Sn replacing In, plus added F, near the interface of an amorphous HfO₂ layer on amorphous In₂O₃, 3.0 Å into the amorphous In2O3 from interface 1 by HISS (remark: one site in one model; shallow levels aren't counted) → stable charge state q at E_F = E_V (amorphous In₂O₃) 2 e, most stable charge state when E_F lies at the CBM of a-In₂O₃ 0.00 e